We ran HSE06+D3 on a nanosheet of LaFI2 in P63/mmc (4 layers) and found that its calculated band gap Eg is 3.78 eV.

We ran DFT (r2SCAN) on a (001) slab of magnesium zirconium antimonide MgZrSb in P4/nmm (14.7 Å film) and found that its calculated band gap Eg is 0.00 eV.

We ran DFT (r2SCAN) on a (100) slab of nickel telluride NiTe in I4/m (9.0 Å film) and found that its calculated band gap Eg is 0.00 eV.

When SrCa3Pd4Ag4 intermetallic in Pmm2 is calculated with HSE12, the calculated band gap Eg is 0.00 eV.